With DFT (PBEsol), we obtain for SrCaRu₂O₆ (space group P4/mmm) (P = 8 GPa) a volume of 11.3 Å³ per atom.
Calculations on CaSn (space group Cmcm) (uniaxially strained by +2% along [001]) with DFT (PBE) yield a volume of 31.0 Å³ per atom.